r2SCAN predicts that ScPd5Zn2 (I4/mmm) has an interband contribution to ε2 at 0.5 eV of 61, an interband contribution to ε2 at 0.75 eV of 54, an interband contribution to ε2 at 1 eV of 37, an interband contribution to ε2 at 1.25 eV of 19, an interband contribution to ε2 at 1.5 eV of 20 and an interband contribution to ε2 at 2 eV of 21.
r2SCAN predicts that Lu3C2H (Immm) has an interband contribution to ε2 at 0.5 eV of 13, an interband contribution to ε2 at 0.75 eV of 9.5, an interband contribution to ε2 at 1 eV of 8.9, an interband contribution to ε2 at 1.25 eV of 8.9, an interband contribution to ε2 at 1.5 eV of 8.9 and an interband contribution to ε2 at 2 eV of 8.7.
r2SCAN+rVV10 predicts that Y4GeBiTe2 (P2/m) has an interband contribution to ε2 at 0.5 eV of 1.2, an interband contribution to ε2 at 0.75 eV of 0.28, an interband contribution to ε2 at 1 eV of 0.23, an interband contribution to ε2 at 1.25 eV of 3.0, an interband contribution to ε2 at 1.5 eV of 7.1 and an interband contribution to ε2 at 2 eV of 11.
r2SCAN predicts that monoclinic RhPdCu3 (Cm) has an interband contribution to ε2 at 0.5 eV of 128, an interband contribution to ε2 at 0.75 eV of 79, an interband contribution to ε2 at 1 eV of 60, an interband contribution to ε2 at 1.25 eV of 45, an interband contribution to ε2 at 1.5 eV of 32 and an interband contribution to ε2 at 2 eV of 20.
r2SCAN gives tetragonal Pt12ZnSn3 (P4/mmm) an interband contribution to ε2 at 3 eV of 18 and an interband contribution to ε2 at 5 eV of 7.3.
r2SCAN gives triclinic AgIn6Sn (P-1) an interband contribution to ε2 at 3 eV of 6.6 and an interband contribution to ε2 at 5 eV of 2.2.
r2SCAN gives tetragonal LaPdPtGa2 (P4/nmm) an interband contribution to ε2 at 3 eV of 8.0 and an interband contribution to ε2 at 5 eV of 6.7.
r2SCAN+rVV10 predicts that PdAuBi4 (I4/mcm) has an interband contribution to ε2 at 3 eV of 19 and an interband contribution to ε2 at 5 eV of 6.1.
r2SCAN gives orthorhombic Mg2RuIrP2 (Ibam) an interband contribution to ε2 at 0.5 eV of 39, an interband contribution to ε2 at 0.75 eV of 15, an interband contribution to ε2 at 1 eV of 13, an interband contribution to ε2 at 1.25 eV of 18, an interband contribution to ε2 at 1.5 eV of 18 and an interband contribution to ε2 at 2 eV of 8.9.
r2SCAN gives cubic NiRhPtSn (F-43m) an interband contribution to ε2 at 3 eV of 12 and an interband contribution to ε2 at 5 eV of 7.6.
r2SCAN gives tetragonal Mg2In9Sn (P4/mmm) an interband contribution to ε2 at 3 eV of 4.2 and an interband contribution to ε2 at 5 eV of 0.94.
r2SCAN gives orthorhombic Ba2Ni3Ga5 (Ibam) an interband contribution to ε2 at 3 eV of 11 and an interband contribution to ε2 at 5 eV of 6.8.
r2SCAN predicts that tetragonal LaRhIrSi2 (I-4m2) has an interband contribution to ε2 at 3 eV of 13 and an interband contribution to ε2 at 5 eV of 9.3.
r2SCAN predicts that cubic V7Ru (Im-3m) has an interband contribution to ε2 at 3 eV of 27 and an interband contribution to ε2 at 5 eV of 10.
r2SCAN gives tetragonal La2MgSnC (P4/mmm) an interband contribution to ε2 at 3 eV of 14 and an interband contribution to ε2 at 5 eV of 8.3.
r2SCAN gives trigonal Ca2RhZn6 (P-3m1) an interband contribution to ε2 at 3 eV of 9.0 and an interband contribution to ε2 at 5 eV of 3.6.
r2SCAN predicts that orthorhombic ZrTaP (Pnma) has an interband contribution to ε2 at 3 eV of 15 and an interband contribution to ε2 at 5 eV of 12.
r2SCAN gives MgRhSb (Pnma) an interband contribution to ε2 at 3 eV of 12 and an interband contribution to ε2 at 5 eV of 7.7.
r2SCAN predicts that hexagonal La2IrPdP2 (P-6m2) has an interband contribution to ε2 at 3 eV of 15 and an interband contribution to ε2 at 5 eV of 8.2.
r2SCAN gives TiNb12Al3 (Pmmm) an interband contribution to ε2 at 3 eV of 19 and an interband contribution to ε2 at 5 eV of 11.
r2SCAN predicts that Ca2PtZn3Ge4 (P-4m2) has an interband contribution to ε2 at 3 eV of 16 and an interband contribution to ε2 at 5 eV of 8.0.
r2SCAN predicts that Zn2InSn2 (P4/mbm) has an interband contribution to ε2 at 0.5 eV of 237, an interband contribution to ε2 at 0.75 eV of 151, an interband contribution to ε2 at 1 eV of 103, an interband contribution to ε2 at 1.25 eV of 60, an interband contribution to ε2 at 1.5 eV of 43 and an interband contribution to ε2 at 2 eV of 20.
r2SCAN gives Fe5Ni3 (Fmmm) an interband contribution to ε2 at 3 eV of 15 and an interband contribution to ε2 at 5 eV of 5.7.
r2SCAN gives Ta5NbSn2 (P-4m2) an interband contribution to ε2 at 0.5 eV of 60, an interband contribution to ε2 at 0.75 eV of 43, an interband contribution to ε2 at 1 eV of 25, an interband contribution to ε2 at 1.25 eV of 26, an interband contribution to ε2 at 1.5 eV of 30 and an interband contribution to ε2 at 2 eV of 26.
r2SCAN gives tetragonal TaNbVRh (P4mm) an interband contribution to ε2 at 0.5 eV of 75, an interband contribution to ε2 at 0.75 eV of 70, an interband contribution to ε2 at 1 eV of 57, an interband contribution to ε2 at 1.25 eV of 51, an interband contribution to ε2 at 1.5 eV of 39 and an interband contribution to ε2 at 2 eV of 30.
r2SCAN gives tetragonal Ti2CrGa (P4/mmm) an interband contribution to ε2 at 0.5 eV of 40, an interband contribution to ε2 at 0.75 eV of 35, an interband contribution to ε2 at 1 eV of 24, an interband contribution to ε2 at 1.25 eV of 22, an interband contribution to ε2 at 1.5 eV of 22 and an interband contribution to ε2 at 2 eV of 22.
r2SCAN gives ScNbRu2 (P4/mmm) an interband contribution to ε2 at 0.5 eV of 32, an interband contribution to ε2 at 0.75 eV of 31, an interband contribution to ε2 at 1 eV of 25, an interband contribution to ε2 at 1.25 eV of 22, an interband contribution to ε2 at 1.5 eV of 20 and an interband contribution to ε2 at 2 eV of 33.
r2SCAN predicts that YSc2Se4 (P2/m) has an interband contribution to ε2 at 0.5 eV of 0.72, an interband contribution to ε2 at 0.75 eV of 0.49, an interband contribution to ε2 at 1 eV of 0.46, an interband contribution to ε2 at 1.25 eV of 0.64, an interband contribution to ε2 at 1.5 eV of 1.0 and an interband contribution to ε2 at 2 eV of 0.73.
r2SCAN gives TaMo5 (C2/m) an interband contribution to ε2 at 0.5 eV of 39, an interband contribution to ε2 at 0.75 eV of 26, an interband contribution to ε2 at 1 eV of 28, an interband contribution to ε2 at 1.25 eV of 31, an interband contribution to ε2 at 1.5 eV of 31 and an interband contribution to ε2 at 2 eV of 28.
r2SCAN predicts that trigonal LaHf2N3 (P-3m1) has an interband contribution to ε2 at 3 eV of 1.4 and an interband contribution to ε2 at 5 eV of 5.0.
r2SCAN predicts that monoclinic HfTa8Nb2 (C2/m) has an interband contribution to ε2 at 0.5 eV of 115, an interband contribution to ε2 at 0.75 eV of 33, an interband contribution to ε2 at 1 eV of 17, an interband contribution to ε2 at 1.25 eV of 13, an interband contribution to ε2 at 1.5 eV of 10 and an interband contribution to ε2 at 2 eV of 7.6.
r2SCAN predicts that tetragonal HfTiRuRh (P4mm) has an interband contribution to ε2 at 0.5 eV of 54, an interband contribution to ε2 at 0.75 eV of 38, an interband contribution to ε2 at 1 eV of 22, an interband contribution to ε2 at 1.25 eV of 20, an interband contribution to ε2 at 1.5 eV of 20 and an interband contribution to ε2 at 2 eV of 16.